First-principles data

compound	symmetry	method	result
PaCuPb2S5	Cmc21, #36	r²SCAN shifted to the HSE06 gap + SOC	RI (long-wavelength limit) 2.96; ion-clamped dielectric constant 8.75; index of refraction at 589 nm 3.45; static electronic birefringence 0.247; optical birefringence at 589 nm 0.405; photon energy hν at the 1 per micron onset of direct absorption 1.94 eV
Mg5Ca3Si8O24	P1, #1	r²SCAN shifted to the HSE06 gap	RI (long-wavelength limit) 1.65; ion-clamped dielectric constant 2.72; index of refraction at 589 nm 1.66; static electronic birefringence 0.026; optical birefringence at 589 nm 0.027; Abbe no. 76
CaCsHF2	P4/mmm, #123	r²SCAN shifted to the HSE06 gap	RI (long-wavelength limit) 1.59; ion-clamped dielectric constant 2.53; index of refraction at 589 nm 1.61; static electronic birefringence 0.003; optical birefringence at 589 nm 0.003; Abbe no. 45
Cs2HgBrCl3	Immm	r²SCAN+rVV10 shifted to the HSE06 gap	RI (long-wavelength limit) 1.82; ion-clamped dielectric constant 3.31; index of refraction at 589 nm 1.89; static electronic birefringence 0.068; optical birefringence at 589 nm 0.099; photon energy hν at the 1 per micron onset of direct absorption 3.56 eV
CsYSe2O8	P-3, #147	r²SCAN shifted to the HSE06 gap	RI (long-wavelength limit) 1.61; ion-clamped dielectric constant 2.59; index of refraction at 589 nm 1.63; static electronic birefringence 0.019; optical birefringence at 589 nm 0.019; Abbe no. 56
C14H28Al4B2Br14N4	P-1, #2	r²SCAN+rVV10 shifted to the HSE06 gap	RI (long-wavelength limit) 1.74; ion-clamped dielectric constant 3.02; index of refraction at 589 nm 1.78; static electronic birefringence 0.145; optical birefringence at 589 nm 0.195; Abbe no. 20
LiCaBiCl6	P-31c	r²SCAN+rVV10 shifted to the HSE06 gap	RI (long-wavelength limit) 1.91; ion-clamped dielectric constant 3.65; index of refraction at 589 nm 1.97; static electronic birefringence 0.038; optical birefringence at 589 nm 0.040; Abbe no. 24
HgAgNaBr4	Imma, #74	r²SCAN+rVV10 shifted to the HSE06 gap	RI (long-wavelength limit) 2.06; ion-clamped dielectric constant 4.26; index of refraction at 589 nm 2.24; static electronic birefringence 0.087; optical birefringence at 589 nm 0.148; photon energy hν at the 1 per micron onset of direct absorption 2.38 eV
LiFr2SbBr6	Fm-3m, #225	r²SCAN+rVV10 shifted to the HSE06 gap	RI (long-wavelength limit) 2.07; ion-clamped dielectric constant 4.28; index of refraction at 589 nm 2.19; Abbe no. 11; photon energy hν at the 1 per micron onset of direct absorption 3.46 eV; theoretical absorption onset relative to the band gap 0.46 eV
CsSiBO4	Pna21, #33	r²SCAN shifted to the HSE06 gap	RI (long-wavelength limit) 1.65; ion-clamped dielectric constant 2.71; index of refraction at 589 nm 1.66; static electronic birefringence 0.001; optical birefringence at 589 nm 0.002; Abbe no. 80
TlSbH2F8	C2/m, #12	r²SCAN+rVV10 shifted to the HSE06 gap	RI (long-wavelength limit) 1.51; ion-clamped dielectric constant 2.28; index of refraction at 589 nm 1.52; static electronic birefringence 0.047; optical birefringence at 589 nm 0.050; Abbe no. 50
K8H3Br4Cl	R-3m	r²SCAN+rVV10 shifted to the HSE06 gap	RI (long-wavelength limit) 1.60; ion-clamped dielectric constant 2.56; index of refraction at 589 nm 1.63; static electronic birefringence 0.005; optical birefringence at 589 nm 0.004; Abbe no. 29